XeF<sub>2</sub> on amorphous HfO<sub>2</sub> (6.7 F per nm²), non-dissociative adsorption, θ = 0.84 nm⁻² by HSE06-D3//r²SCAN+rVV10 (remark: not checked against measurements; one small patch, and a learned potential made the glass; the surface is metastable, as it has a lower form; at best metastable, as a reacted form is lower in r2SCAN+rVV10) → adsorption energy (negative if bound) -1.06 eV
H<sub>2</sub> on Rh(111) with 1.9 hfac nm⁻² preadsorbed, 1.57 nm² cell, hfac: hexafluoroacetylacetonate by optB88-vdW//rev-vdW-DF2 (remark: the same calculation in rev-vdW-DF2 missed its lab check on clean surfaces) → adsorption energy (negative if bound) -0.37 eV